Calculated properties

[r²SCAN+rVV10] surface obtained by adsorbing 0.9 HCl per nm² on bare a-InGaZnO₄, in-plane supercell area: 1.16 nm2 (remark: one patch of a glass that a learned potential made): no. of broken back bonds (whole cell) = 0.0